Computed values

Y3Co7Al2 (#166) was studied in r²SCAN, where its computed band gap equals 0.0 eV.
Within HSE06, Sr14Sn3As12 (#146) is found to have a computed band gap of 1.5 eV.